First-principles data

We ran HSE06 on tetragonal MnAgAu2S4 (manganese silver gold sulfide) (No. 121) (remark: doubtful: the cell and its end members may not have kept one structure) and found that its energy relative to the composition-weighted average of MnAg3S4 and MnAu3S4 in their I-42m forms is -15.29 meV/atom.